Simulation summary

Within HSE06 on r2SCAN geometries, an O atom (bonded to 3 Ga and 1 Zn; 2.90 Å from the defect) at interstitial H (charge -1; as a hydroxyl; nearest metals Ga at 2.4 Å, Ga at 2.5 Å, Ga at 2.6 Å, Ga at 3.0 Å and In at 3.1 Å) in amorphous In-Ga-Zn-O (In:Ga:Zn = 1:4:1) (remark: such values missed their lab check; a learned potential made the glass; metals trap two of the electrons, and in HSE06 such forms are almost never as stable as charge +1) is found to have a ¹⁷O quadrupolar coupling constant C_Q of 3.85 MHz.
Within rev-vdW-DF2, the reaction Ru(tmm)* → Ru* + tmm* on Al/Ru-terminated RuAl(110) (tmm: trimethylenemethane) (remark: this method puts whole depositions too far uphill) is found to have a ΔE of reaction with adsorbates at infinite separation of 0.38 eV.